DFT results

lanthanum copper phosphide LaCu2P2 [P4/nmm, no. 129]
functional: r²SCAN
theoretical bandgap energy: 0.0 eV

intermetallic MgHfPd [P4/nmm, no. 129]
functional: r²SCAN
theoretical bandgap energy: 0.0 eV

titanium tin fluoride TiSnF6 [R-3, no. 148]
functional: HSE
theoretical bandgap energy: 3.8 eV

NiRhSb2Te2 [Pm, no. 6]
functional: r²SCAN
theoretical bandgap energy: 0.0 eV

BaPbTi2O6 [Amm2]
functional: HSE
theoretical bandgap energy: 3.0 eV

tetragonal CaO4W
functional: r²SCAN
theoretical bandgap energy: 4.6 eV

lanthanum copper hafnium sulfide La3CuHfS7 [P6_3, no. 173]
functional: HSE
theoretical bandgap energy: 0.0 eV

Al3C4ScSi [P3m1, no. 156]
functional: HSE
theoretical bandgap energy: 1.4 eV

BiBrO3Ti [C2/m, no. 12]
functional: HSE
theoretical bandgap energy: 3.4 eV

Na2O4Se [Fddd, no. 70]
functional: DD-r2SCANH with spin-orbit coupling
theoretical bandgap energy: 8.4 eV

Al2GeS4 [I4, no. 79]
functional: HSE
theoretical bandgap energy: 3.0 eV

Ba2I3Te [P-1, no. 2]
functional: HSE
theoretical bandgap energy: 2.5 eV

double perovskite La2LiNbO6
functional: HSE
theoretical bandgap energy: 5.1 eV

cubic Rb3Sb
functional: r2SCAN+rVV10
theoretical bandgap energy: 1.1 eV
experiment: band gap 1.0 eV (cubic, Li3Bi type, p-type)

AsCa2Cl [I4_1/amd, no. 141]
functional: r2SCAN+rVV10
theoretical bandgap energy: 1.5 eV

intermetallic SmPdAu3 [Cm, no. 8]
functional: r²SCAN
remark: 4f levels left out
theoretical bandgap energy: 0.0 eV